Simulation summary

1. miassite (Rh17S15): DFT (r2SCAN) number of 4d electrons per rhodium atom in filled states 8.1, Rh 4d-band center vs. EF (occupied states) -2.79 eV, number of 3p electrons per sulfur atom in filled states 4.3, S 3p-band center vs. EF (occupied states) -5.22 eV